Calculations on C15H12N4S [P-1, No. 2] with r2SCAN+rVV10 yield a mean electron mass of 8.20 electron masses.
Calculations on Ag3BrCl4 [Cc, No. 9] with r2SCAN+rVV10 yield a nearest neighbours (Ag–Cl) of 2.47 Å and a nearest neighbours (Ag–Br) of 2.61 Å.
With r2SCAN, we obtain for RbLi2P [Pmmn, No. 59] a mean Bader basin volume (Rb) of 32.2 Å³, a mean Bader basin volume (Li) of 4.0 Å³ and a mean Bader basin volume (P) of 53.2 Å³.
With r2SCAN+rVV10, we obtain for Ba3PS [P21/m, No. 11] an elastic constant (C44) of 10.3 GPa, an elastic constant (C55) of 10.9 GPa, an elastic constant (C66) of 10.0 GPa, an elastic constant (C15) of 2.2 GPa, an elastic constant (C25) of 1.3 GPa and an elastic constant (C35) of 5.8 GPa.
Calculations on Sr3CaV4O12 [Cm] with r2SCAN+U yield a computed band gap of 0.61 eV.
Calculations on Sc2(SeO4)3 [P21/c, No. 14] with r2SCAN yield a bulk modulus of 35 GPa.
Calculations on Cs4AtBr3 [Cmmm, No. 65] with r2SCAN + SOC yield a r2SCAN gap with the coupling of 3.50 eV.
Calculations on Sc3Zr5 [Pmm2, No. 25] with r2SCAN yield a log moment slope with log volume of 0.02 and a hydrostatic bulk modulus of 78.1 GPa.